Calculated properties

Formula, Symmetry, System, Method, Remark, "Log10 of the equilibrium pairing constant (the pairs' concentration over the product of the lone atoms', all per host atom, in dilute solution at 100 °C)", "Log10 of the equilibrium pairing constant (the pairs' concentration over the product of the lone atoms', all per host atom, in dilute solution at 400 °C)"
Cu, Fm-3m, "Mo-P pair (Mo on Cu's site and P on Cu's site), 108-site supercell", PBEsol on rescaled r²SCAN geometries, "not checked against measurements; only an order of magnitude, with no vibrational entropy", 6.9, 4.3
Al, Fm-3m, "H-H pair (interstitial H), 108-site supercell", r²SCAN, "not checked against measurements; only an order of magnitude, with no vibrational entropy", 1.4, 0.9